Simulation summary

SnNb3S6 (P6_322) / HSE06 + spin-orbit coupling / intrinsic S at T = 300 K (DOS scattering model) 3 μV K⁻¹
LaY2Mg (P4mm) / DFT (r2SCAN) / mean atoms-in-molecules (AIM) charge on La 0.24 e / mean atoms-in-molecules (AIM) charge on Y 0.34 e / mean atoms-in-molecules (AIM) charge on Mg -0.77 e
BaIn2O4 (P21/m), interstitial Ba, in the growth that favours it most / r2SCAN with HSE06 band edges (remark: further charges may be stable) / ΔE_f(q = +2) with the Fermi energy at the VBM -3.20 eV / ΔE_f(q = +1) with the Fermi energy at the VBM 0.38 eV / ΔE_f(q = 0) with the Fermi energy at the VBM 4.06 eV
BaBi(PO4)2 (P-3) / DFT (r2SCAN) / calculated E_g (direct) 0.48 eV / calculated E_g (with SOC) 0.35 eV
CaHg2Br6 (C2/c) / r2SCAN+rVV10 / zz component of the Hg electric-field-gradient tensor in its principal axis system 17.4 ×10²¹ V/m² / Hg-site field-gradient asymmetry parameter 0.39
double perovskite Ba2ScTaO6, H interstitial (H_{i}), at the chemical potential limit most favorable to the defect / r2SCAN with HSE06 band edges / energy of defect formation with the Fermi level at the gap centre 0.91 eV
TlHgFeF6 (P-31c) / r2SCAN+U / zz component of the Hg electric-field-gradient tensor in its principal axis system 13.4 ×10²¹ V/m² / Hg-site field-gradient asymmetry parameter 0.00 / Hg NQCC (absolute value) 126 MHz / highest Hg NQR frequency 62.9 MHz
Hf5Co4Cu (P4/mmm) / r2SCAN + spin-orbit coupling / magnetic anisotropy energy density 0.11 MJ/m³ / magnetocrystalline energy 0.027 meV per magnetic atom
VFe2Al5 (I4/mmm) / r2SCAN + spin-orbit coupling / magnetic anisotropy energy density -0.44 MJ/m³ / magnetocrystalline energy -0.15 meV per magnetic atom
ordered Ga0.125Al0.875N (Cm) / DFT (r2SCAN) (remark: signs depend on the cell's orientation) / electronic EO coefficient r11^el -0.49 pm/V / electronic EO coefficient r21^el -0.07 pm/V / electronic EO coefficient r31^el -0.07 pm/V / electronic EO coefficient r53^el -0.07 pm/V / electronic EO coefficient r62^el -0.06 pm/V
LiVO2(TeO3) (P2_12_12_1), antisite vanadium on the Te sublattice / r2SCAN with HSE06 band edges / charge-state transition level (1+/0) referenced to the VBM 2.57 eV / charge-state transition level (1+/0) under the CBM 1.45 eV / charge-state transition level (0/1-) referenced to the VBM 2.86 eV / charge-state transition level (0/1-) under the CBM 1.16 eV
AgSb2F12 (P-1) / r2SCAN+rVV10 / rms vibrational amplitude of F in the a direction at 298 K 0.160 Å / root-mean-square displacement of fluorine atoms along b at 298 K 0.153 Å / √⟨u_c²⟩ of F at 298 K 0.149 Å
Mn2Si (I4/mmm) / r2SCAN + spin-orbit coupling / μ_orb of Mn (spins ∥ c) 0.015 μB / Mn orbital moment for magnetization along the a axis 0.014 μB
delta-TiH2 (Fm-3m) / r2SCAN0 / enthalpy of formation -0.5 eV/atom; vs experimental value: formation enthalpy -144 kJ/mol, or -0.497 eV/atom (cubic, 298 K)
TiF2 (Pc) / r2SCAN+U+rVV10 / hole density-of-states effective mass 6.0 m_e / N_V (300 K) 3.7e+20 cm⁻³ / valence-band separation E_v1 − E_v2 within the VBM spin channel 0.13 eV
rhombohedral LaAlO3, complex of a F substitutional on O and a Hf substitutional on Al (FO–HfAl) / PBE0 / charge-state transition level (2+/1+) referenced to the VBM 5.72 eV
MnCo8 (I4/mmm) / r2SCAN + spin-orbit coupling / magnetic anisotropy energy density -0.23 MJ/m³ / magnetocrystalline energy -0.016 meV per magnetic atom
Ta6NbFe5 (Immm) / r2SCAN + spin-orbit coupling / magnetic anisotropy energy density 0.088 MJ/m³ / magnetocrystalline energy 0.020 meV per magnetic atom
ZnSiP (Cm) / r2SCAN+rVV10 / F_vib(298 K) 6 meV/atom
YbPb (P4/mmm) / DFT (r2SCAN) / ρ_a(300 K) 12 μΩ-cm / resistivity parallel to c at 300 K 30 μΩ-cm
Sc6FeSn2 (P-62m) / r2SCAN + spin-orbit coupling / magnetic anisotropy energy density -0.14 MJ/m³ / magnetocrystalline energy -0.17 meV per magnetic atom
Ba5Nb2O10 (Cmc21), holes / HSE06 + spin-orbit coupling (remark: The holes are so heavy that they may hop rather than move in bands, which the calculation assumes) / Seebeck coefficient α for a doping density of 1e+18/cm³ at 600 K 849 μV K⁻¹ / Seebeck coefficient α for a doping density of 1e+19/cm³ at 600 K 650 μV K⁻¹ / Seebeck coefficient α for a doping density of 1e+20/cm³ at 600 K 452 μV K⁻¹ / Seebeck coefficient α for a doping density of 1e+21/cm³ at 600 K 256 μV K⁻¹
Ga4TiO8 (C2/m), Cl substitutional on O (ClO), 4i site, fractional coordinates 0.44, 0, 0.08, growth regime where this defect forms most readily / r2SCAN with HSE06 band edges (remark: further charges may be stable) / ΔE_f(q = 0) with the Fermi energy at the VBM 0.94 eV
CeOI (P4/nmm) / r2SCAN+rVV10 shifted to the HSE06 gap / ordinary refractive index at 589 nm 2.05 / refractive index n in the crystallographic c direction at λ = 589 nm 1.98